low quartz (SiO2), (P_Si–P_Si) defect complex, net spin 1 μB at charge +1 and 0 μB at charge 0 | HSE06 hybrid DFT (remark: one charge is never the lowest (negative U); one vibration describes it poorly; such barriers missed their lab check, and real ones can be far lower) | Marcus capture barrier (electron capture at charge +1): 0.42 eV | classical capture barrier from the configuration-coordinate curves (hole capture at charge 0): 0.63 eV | Marcus capture barrier (hole capture at charge 0): 0.23 eV
bare wurtzite ZnO(10-10), ordered monolayer of the thiol C11H22S (R-SH → RS* + H*, R = undec-10-enyl, H* on a surface anion), 3.98 molecules per nm², 2 per cell | r2SCAN+rVV10 on rev-vdW-DF2 geometries (remark: not checked against measurements) | reaction energy per molecule (from the uncoated surface and the gas, negative if favourable): -2.81 eV
GaCl3 adsorbed on bare monoclinic HfO2(-111), coverage 0.76 per nm², intact | RPBE-D3//r2SCAN+rVV10 (remark: not checked against measurements; counts from the monomer, though the vapour can be largely dimers) | adsorption energy (negative if bound): -2.35 eV
the gas-phase protolysis TiHF3 + H2 → TiH2F2 + HF | collision-limit rate theory on CCSD(T)//ωB97X-D3(BJ) (remark: the same calculation in ωB97M-V missed its lab check on rates; no saddle was found, and the real rate may be far lower) | log10 of an upper bound on the rate constant in cm³ molecule⁻¹ s⁻¹ (100 °C, high-pressure limit): -36.6 | log10 of an upper bound on the rate constant in cm³ molecule⁻¹ s⁻¹ (200 °C, high-pressure limit): -30.5 | log10 of an upper bound on the rate constant in cm³ molecule⁻¹ s⁻¹ (300 °C, high-pressure limit): -26.5 | log10 of an upper bound on the rate constant in cm³ molecule⁻¹ s⁻¹ (400 °C, high-pressure limit): -23.7
diffusion of the N self-interstitial in bulk rock-salt TiN | RPBE (remark: not checked against measurements) | migration barrier: 0.67 eV
bond-breaking step that turns adsorbed CH3CH2CCHCCHCH into adsorbed CH3CHCCHCCHCH plus hydrogen adatom on Co/Si-terminated CoSi2(110) | rev-vdW-DF2 (remark: this method missed its lab check) | activation barrier from the adsorbed reactant: 0.45 eV
Mo(N(CH3)2)3 adsorbed on Mo/Si-terminated tetragonal MoSi2(110) | rev-vdW-DF2 | shortest bond from adsorbate Mo to surface Si: 2.29 Å | shortest bond from adsorbate Mo to surface Mo: 2.97 Å | shortest bond from adsorbate N to surface Mo: 2.24 Å | longest Mo-N bond length within the adsorbate: 2.16 Å | longest C-N bond length within the adsorbate: 1.48 Å
homogeneous gas-phase protolytic reaction between SiHCl(OCH3)2 and CH3OH producing SiH(OCH3)3 and HCl | transition-state theory with Eckart tunneling on PBE0-D3(BJ)//ωB97X-D3(BJ) (remark: the same calculation in ωB97M-V missed its lab check on rates) | log10 of the rate constant in cm³ molecule⁻¹ s⁻¹ (100 °C, high-pressure limit): -22.4 | log10 of the rate constant in cm³ molecule⁻¹ s⁻¹ (200 °C, high-pressure limit): -20.8 | log10 of the rate constant in cm³ molecule⁻¹ s⁻¹ (300 °C, high-pressure limit): -19.8 | log10 of the rate constant in cm³ molecule⁻¹ s⁻¹ (400 °C, high-pressure limit): -19.1
octafluorocyclobutane adsorbed on bare β-Si3N4(0001), coverage 0.67 per nm², reacted: split into C4F5 (on N and Si) and 3 × F (on Si), 3 C-F bonds opened | RPBE-D3//r2SCAN+rVV10 (remark: not checked against measurements; the surface is metastable, as it has a lower form; other products may be lower) | reactive adsorption energy from the gas (negative if exothermic): -6.39 eV
β-ZrF4(100), reaction Zr(CH3CN)2* + 4 F* → Zr vacancy + ZrF4(CH3CN)2(g) at a top Zr atom (originally bonded to 6 F), 1.54 nm² cell | rev-vdW-DF2//r2SCAN+rVV10 (remark: not checked against measurements) | desorption energy of the etch product: 3.63 eV
CHCHCHCHCHCH adsorbed on the Ir (100) facet | rev-vdW-DF2 | net Bader charge on the adsorbate: -0.49 e | work function change on adsorption (one adsorbate per 1.19 nm²): -0.95 eV | highest harmonic wavenumber of the adsorbate: 3018 cm-1
cubic BN, Ni_B, charge 0, spin 3/2, about Td symmetry, nucleus: N with 4 B at 1.55 to 1.57 Å, 3.97 Å from the atom with the most spin, mean of 12 alike | PBEsol on HSE06 geometries | isotropic ¹⁴N hyperfine coupling a: 1.51 MHz | axial ¹⁴N hyperfine coupling b (A∥ = a + 2b): 0.45 MHz | quadrupole coupling eQVzz/h of ¹⁴N: -0.22 MHz | net spin on the atom (in its Voronoi cell): 0.019 electrons